[RPBE ΔSCF on r2SCAN+rVV10 geometries] pristine cobalt (0001) substrate, surface Co atom (bonded to H and 9 Co, and to Si of the adsorbate; 0.1 Å above the adsorbate-free surface's top heavy atom; one of 6 alike) beside reacted trisilylamine (split into H8NSi3 (on Co) and H (on Co)), areal coverage of 1.19 per square nanometer (remark: its lab check passed, but had no case like this; other products may be lower; about the mean of a spin-split line): cobalt 2p3/2 core-electron binding energy shift (ΔCEBE) from the same level in the substrate = 0.06 eV